r2SCAN with a full core hole gives an O atom (neighbours In at 2.07 Å (which has 6 O), In at 2.10 Å (5 O), In at 2.12 Å (5 O); 2.43 Å from the defect) at an O vacancy (charge +2; the missing O was bonded to 2 In, 1 Ga and 1 Zn; nearest metals Zn at 2.2 Å, In at 2.5 Å, In at 2.6 Å, Ga at 3.0 Å and Ga at 3.3 Å) in a-InGaZnO4 at a low density of 5.53 g/cm³ (1 eV broadening, energies calibrated against the measured ZnO peak) (remark: such values missed their lab check; a learned potential made the glass; includes a lasting rearrangement of the glass) an onset of the O K-edge absorption (where the cross-section reaches 0.25 Mb) of 530.86 eV, a centroid of the O K-edge absorption (over 528 to 548 eV) of 538.23 eV, a peak energy of the O K-edge absorption (1st of 2 peaks) of 532.6 eV and a peak energy of the O K-edge absorption (2nd of 2 peaks) of 538.6 eV.